Calculated properties

PET-OMat-S (machine-learned potential) gives Ba$_{6}$MgZn$_{2}$In$_{3}$ (Immm) a bulk modulus B of 22 GPa.

MACE-MPA-0 (machine-learned potential) predicts that Cu10AlSn (P-62m) has a bulk modulus B of 125 GPa.

PET-OMAD-S+D3(BJ) (machine-learned potential) predicts that Li2ZnSiSe2Te2 (C2) has a bulk modulus B of 39 GPa.

EAM (force field) gives Ti$_{3}$TaCo$_{4}$ (R$\bar{3}$m) a bulk modulus B of 140 GPa.

MACE-MPA-0 (machine-learned potential) gives MgLa2CoCd (P4/mmm) a bulk modulus B of 39 GPa.

DFT (PBEsol) predicts that ScPtCuAl (F$\bar{4}$3m) has a bulk modulus B of 146 GPa.

MACE-MPA-0 (machine-learned potential) gives Ti4Si2CN (P-3m1) a bulk modulus B of 175 GPa.

PET-OMat-S+D3(BJ) (machine-learned potential) gives ordered Mg$_{0.2}$Cd$_{0.8}$Se$_{0.2}$Te$_{0.8}$ (R3m) a bulk modulus B of 41 GPa.